First-principles data

1. MoPt₂Si₃ (space group Pmc2₁): r²SCAN+SOC density of states within about 0.4 eV of the Fermi level 0.199 states/eV per atom
2. KNaPdSe₂(110) surface (space group Cmc2₁), 7.1-Å-thick slab: r2SCAN meta-GGA calculated smallest direct gap 0.695 eV
3. Cd₃S₂Te(010) surface (space group Imm2), 6.4-Å-thick slab: r2SCAN meta-GGA calculated smallest direct gap 1.512 eV
4. VSn(101) surface (space group I4/mmm), 12.4-Å-thick slab: r2SCAN meta-GGA surface energy 1.49 J/m²
5. Mg₂Ga₅ (space group I4/mmm), neutral vacant magnesium site, supercell of 28 atoms, under magnesium-rich conditions: r2SCAN meta-GGA (remark: doubtful) formation energy 0.99 eV
6. PdAu₁₄In (space group Amm2), neutral vacant gold site (site 6 of 7), 32-atom supercell: HSEsol density of states within about 0.4 eV of the Fermi level 0.225 states/eV per atom
7. ZrTaN₃(100) surface (space group Pnma), 11.4-Å-thick slab: DFT (PBEsol) electron affinity 5.28 eV
8. Rh₃Co₄(11-20) surface (space group R3m), 5.2-Å-thick slab: r2SCAN meta-GGA calculated band gap 0.00 eV
9. CaAu₂Al(11-20) surface (space group R-3m), 4.5-Å-thick slab: HSEsol (remark: doubtful) density of states within about 0.2 eV of the Fermi level 0.275 states/eV per atom
10. CoFeNiO4 (space group Imma), Pd substituting for Ni, 1 in 4: DFT (PBEsol) (remark: doubtful) density of states within about 0.4 eV of the Fermi level 0.461 states/eV per atom, spin polarisation near the Fermi level -43.40 %, net spin moment of the cell 15.54 μB, largest spin moment on one atom 3.259 μB
11. LaPdGaAl2 (space group Imm2), (010) surface, 8.7 Å film: HSE06 hybrid DFT (remark: doubtful: it includes the strain energy of another functional's geometry) surface energy 1.27 J/m²
12. Hf₄Ti₃C₂N₅ (space group R3m): DFT (PBEsol) density of states within about 0.4 eV of the Fermi level 0.306 states/eV per atom
13. CsCuS (space group Cmcm), chlorine on the sulfur site, site fraction 1/12: DFT-LDA net spin moment of the cell 0.996 μB, largest spin moment on one atom 0.305 μB
14. Y₂RuCo (space group P4/mmm), rhodium on the cobalt site, site fraction 1/8: r2SCAN meta-GGA spin polarisation near the Fermi level -27.43 %
15. MnSe (space group P63/mmc), (11-20) surface, 5.6 Å film: PBEsol+DMFT (remark: not the ground state) largest lasting moment of a d shell in the paramagnet 4.234 μB, largest instantaneous moment of a d shell 4.302 μB
16. Pd₄AuIn₃ (space group P4/mmm), neutral antisite gold on the indium sublattice (site 2 of 3), 32-site supercell, all Δμ = 0 relative to the elemental phases: DFT (PBEsol) (remark: doubtful) formation energy 0.73 eV